First-principles data

Compound; Space group; System; Method; Remark; Defect formation energy [eV]
Hf4S5Se2Te; Cm; neutral point defect V_{Hf} (next to 3 S, 1 Se and 2 Te), 24-atom cell, from the pure elements; OFR2; doubtful: it includes the strain energy of another functional's geometry; 5.15
ScZrTiAl; P4/nmm; neutral Zr vacancy, 32-atom cell, from the pure elements; hybrid DFT (HSE06); doubtful: it includes the strain energy of another functional's geometry; 2.74
AgCu2Al2; P4/mbm; neutral point defect V_{Cu}, 40-atom cell, from the pure elements; DFT (PBEsol); -; 0.35
Cd3Hg2ZnS6; P3m1; neutral point defect V_{Hg} (site 2 of 2), 48-atom cell, from the pure elements; r²SCAN+D3(BJ); doubtful; 2.57
CrCo2GaC; P4/mmm; neutral Ga-on-Co antisite, 30-atom cell, from the pure elements; PET-OMat-S (machine-learned potential); -; 1.73
SrPdRhGe2; P4/nmm; neutral point defect Ge_{Rh}, 30-atom cell, from the pure elements; DFT (PBEsol); doubtful; 1.50
TiNbMo2Al12; I4/mmm; neutral point defect V_{Mo}, 32-atom cell, from the pure elements; DFT (LDA); doubtful: it includes the strain energy of another functional's geometry; 1.57
Zr6CN2; P-31m; neutral Zr vacancy, 27-atom cell, from the pure elements; DFT (r2SCAN); -; 3.89
Li2WF6; P-31m; neutral point defect W_{i}, 27-atom cell, from the pure elements; DFT (r2SCAN); -; 2.50
Ge2SbSe3; P-1; neutral point defect V_{Se} (next to 3 Ge), 36-atom cell, from the pure elements; hybrid DFT (HSE06); doubtful: it includes the strain energy of another functional's geometry; 1.43
Y5SnTe4; I4/m; neutral point defect V_{Te}, 30-atom cell, from the pure elements; PET-OMat-S (machine-learned potential); -; 3.39
ScZrIrAg; F-43m; neutral Zr vacancy, 32-atom cell, from the pure elements; r²SCAN+SOC; doubtful: it includes the strain energy of another functional's geometry; 1.00